Computed values

bare W(110), reaction Mo(CO)6 → Mo(CO)5* + CO* at a full inhibitor layer of hexanethiol (bound by HexSH → C6H13S* + ½ H2; 6.1 per nm²), less one molecule per cell,, 1.48 nm² cell by r2SCAN+rVV10 (remark: not checked against measurements; a lower path may exist; the reference layer relaxed to a lower form; the top may be a constrained point on the way into the layer) -> transition-state level, with the zero of energy at the separated reactants 2.49 eV, ΔE_TS, inhibited minus uninhibited surface, each at its best site 8.09 eV
amorphous Si3N4 with 4.3 NH2 and 4.3 NH per nm², reaction Ru(tmm)(CO)3 → Ru(tmm)(CO)2* + CO (Ru(tmm)(CO)3 = tricarbonyl(trimethylenemethane)ruthenium) at a full inhibitor layer of pivalic acid (bound by tBuCOOH + NH2* → C5H9O2* + NH3; 3.4 per nm²), less one molecule per cell,, 1.16 nm² cell by optB88-vdW//r2SCAN+rVV10 (remark: not checked against measurements; an unconfirmed saddle; its edge-sharing tetrahedra may be unusually reactive; one patch of a glass that a learned potential made; the slab has a lower form) -> transition-state level, with the zero of energy at the separated reactants 1.82 eV, surface reaction barrier starting from the adsorbed state 2.80 eV, ΔE_TS, inhibited minus uninhibited surface, each at its best site 1.12 eV
methylated amorphous SiO2 with 2.8 Si-CH3/nm² and 1.4 OH/nm² (model of SiOCH), reaction [C4H12NSi]* + Ru(acac)2(CO)2 → [C4H12NSi]Ru(acac)2(CO)* + CO (Ru(acac)2(CO)2 = bis(acetylacetonato)dicarbonylruthenium) at a full inhibitor layer of bis(dimethylamino)dimethylsilane (bound by SiMe2(NMe2)2 + H* → SiC4H12N* + C2H7N; 0.7 per nm²), 1.45 nm² cell by rev-vdW-DF2//r2SCAN+rVV10 (remark: not checked against measurements; one patch of a glass that a learned potential made; the slab may have a lower form) -> transition-state level, with the zero of energy at the separated reactants 1.53 eV, surface reaction barrier starting from the adsorbed state 2.25 eV, energy change of reaction from isolated reactants to adsorbed products 0.41 eV, net reaction energy with reactants and products at infinite separation 0.54 eV
adsorbate-free amorphous HfO2, reaction [C2H6N]* + MoCl5 → Cl* + [C2H6N]MoCl4* at a full inhibitor layer of (dimethylamino)trimethylsilane (bound by SiMe3(NMe2) → SiC3H9* + C2H6N*; 0.8 per nm²), 1.19 nm² cell by rev-vdW-DF2//r2SCAN+rVV10 (remark: not checked against measurements; from a constrained structure, not a true saddle; one patch of a glass that a learned potential made; the true top may be higher) -> transition-state level, with the zero of energy at the separated reactants -0.96 eV, surface reaction barrier starting from the adsorbed state 1.73 eV
bare TiN(100), reaction RuCp2 → C10H9Ru* + H* (by C-H scission, on the surface's metal atoms; RuCp2 = bis(cyclopentadienyl)ruthenium) at a full inhibitor layer of butylphosphonic acid (bound by BuPO3H2 → PC4H10O3* + ½ H2; 5.6 per nm²), less one molecule per cell,, 1.78 nm² cell by optB88-vdW//r2SCAN+rVV10 (remark: not checked against measurements; from a constrained structure, not a true saddle) -> transition-state level, with the zero of energy at the separated reactants 4.62 eV, surface reaction barrier starting from the adsorbed state 5.46 eV, ΔE_TS, inhibited minus uninhibited surface, each at its best site 3.94 eV
amorphous Si36O75H6 cell representing SiO2 with one OH per six silicon atoms, reaction Si-OH + H2 → Si-H + H2O of one molecule with one Si-OH bond, at one 1.62 Å bond picked as typical, with the attacked Si bonded to 4 O, and the leaving O to 1 H and 1 Si at an angle of 124° to the bond by PBE0-D3(BJ) on r2SCAN+rVV10 geometries (remark: barely checked against measurements; the glass is a bond-switching model; probably about 0.2 eV too low, to judge by coupled cluster on molecules) -> energy of the transition state with respect to the separated reactants (free molecule and glass) 2.24 eV, activation energy E_a from the lowest-energy pre-reaction state at the bond 2.24 eV
amorphous MoO3 with 4.1 OH/nm² (model of the native oxide on Mo), reaction O-H* + Ru(dmpd)2 → O-Ru(dmpd)* + Hdmpd (Ru(dmpd)2 = bis(2,4-dimethylpentadienyl)ruthenium), 1.46 nm² cell by HSE06-D3(BJ)//r2SCAN+rVV10 (remark: r2SCAN+rVV10 missed its lab check on barriers; from a constrained structure, not a true saddle; one patch of a glass that a learned potential made) -> transition-state level, with the zero of energy at the separated reactants 0.32 eV
bilayer-stepped 4H-SiC(000-1), otherwise H-saturated, reaction NH3(g) → NH2* + H* (dissociative adsorption) at two neighbouring atoms of a step's edge (bare Si and bare Si), 2.62 nm² cell by HSE06-D3(BJ)//r2SCAN+rVV10 (remark: r2SCAN+rVV10 missed its lab check on barriers; a spin crossing wasn't calculated; a structure isn't fully relaxed; its electronic state is in doubt) -> ΔE‡ measured from the infinitely separated reactants -1.28 eV
amorphous Al2O3 with 7.2 OH per nm², reaction [C2H3O2]* + MoF6 → F* + [C2H3O2]MoF5* at a full inhibitor layer of acetic acid (bound by AcOH + OH* → C2H3O2* + H2O; 5.4 per nm²), 1.11 nm² cell by optB88-vdW//r2SCAN+rVV10 (remark: not checked against measurements; from a constrained structure, not a true saddle; one patch of a glass that a learned potential made; the constraint may raise the top; the reference layer relaxed to a lower form; the slab has a lower form) -> transition-state level, with the zero of energy at the separated reactants 1.78 eV, surface reaction barrier starting from the adsorbed state 2.33 eV
Mo (110), bare, reaction MoO2Cl2 → MoOCl2* + O* at a full inhibitor layer of methanethiol (bound by MeSH → CH3S* + ½ H2; 7.8 per nm²), 1.54 nm² cell by optB88-vdW//r2SCAN+rVV10 (remark: not checked against measurements; the top may be a constrained point on the way into the layer) -> transition-state level, with the zero of energy at the separated reactants -0.28 eV, ΔE_TS, inhibited minus uninhibited surface, each at its best site 4.35 eV
hydroxylated monoclinic ZrO2(-111), with 4.5 bridging OH per nm², reaction Ru(tmm)(CO)3 → Ru(tmm)(CO)2* + CO (Ru(tmm)(CO)3 = tricarbonyl(trimethylenemethane)ruthenium) at a full inhibitor layer of bis(dimethylamino)dimethylsilane (bound by SiMe2(NMe2)2 + H* → SiC4H12N* + C2H7N; 2.3 per nm²), less one molecule per cell,, 1.33 nm² cell by r2SCAN+rVV10 (remark: not checked against measurements; an unconfirmed saddle) -> transition-state level, with the zero of energy at the separated reactants 0.58 eV, surface reaction barrier starting from the adsorbed state 1.59 eV, ΔE_TS, inhibited minus uninhibited surface, each at its best site -0.12 eV
clean C54-TiSi2(001) surface, reaction [C4H10O3P]* + Ru(tmm)(CO)3 → [C4H10O3P]Ru(tmm)(CO)2* + CO (Ru(tmm)(CO)3 = tricarbonyl(trimethylenemethane)ruthenium) at a full inhibitor layer of butylphosphonic acid (bound by BuPO3H2 → PC4H10O3* + H*; 3.8 per nm²), less one molecule per cell,, 1.57 nm² cell by optB88-vdW//r2SCAN+rVV10 (remark: not checked against measurements; an unconfirmed saddle; the slab has a lower form) -> transition-state level, with the zero of energy at the separated reactants 0.75 eV, surface reaction barrier starting from the adsorbed state 1.76 eV
Co (0001), bare, reaction [C4H9S]* + MoO2Cl2 → Cl* + [C4H9S]MoO2Cl at a full inhibitor layer of butanethiol (bound by BuSH → C4H9S* + ½ H2; 6.1 per nm²), 1.47 nm² cell by optB88-vdW//r2SCAN+rVV10 (remark: not checked against measurements; from a constrained structure, not a true saddle; the top may be a constrained point on the way into the layer) -> transition-state level, with the zero of energy at the separated reactants 2.12 eV
Ru (0001), bare, reaction CoCp(CO)2 → Co(C5H5)(CO)* + CO* (CoCp(CO)2 = dicarbonyl(cyclopentadienyl)cobalt) at a full inhibitor layer of bis(dimethylamino)dimethylsilane (bound by SiMe2(NMe2)2 → SiC6H17N2* + ½ H2; 1.9 per nm²), less one molecule per cell,, 1.57 nm² cell by r2SCAN+rVV10 (remark: not checked against measurements; from a constrained structure, not a true saddle) -> transition-state level, with the zero of energy at the separated reactants -3.36 eV, surface reaction barrier starting from the adsorbed state 0.12 eV
native copper oxide modeled as Cu2O(100) with 5.6 bridging OH nm⁻², reaction Hf(OiPr)4 → Hf(OiPr)3* + OiPr* (with further changes of bonds; Hf(OiPr)4 = tetraisopropoxohafnium), 1.43 nm² cell by optB88-vdW//r2SCAN+rVV10 (remark: r2SCAN+rVV10 missed its lab check on barriers; a lower path may exist; crowded by its periodic images) -> transition-state level, with the zero of energy at the separated reactants -0.97 eV
bare Cu(111), reaction Hf(NMe2)4 → Hf(NMe2)3* + NMe2* (Hf(NMe2)4 = tetrakis(dimethylamido)hafnium) at a full inhibitor layer of thiophene (bound by thiophene → C4H3S* + ½ H2; 4.7 per nm²), less one molecule per cell,, 1.48 nm² cell by rev-vdW-DF2//r2SCAN+rVV10 (remark: not checked against measurements; a surface atom is drawn up, over an unknown barrier; an unconfirmed saddle; the inhibitors move aside, over an unknown barrier) -> transition-state level, with the zero of energy at the separated reactants 1.36 eV, surface reaction barrier starting from the adsorbed state 2.05 eV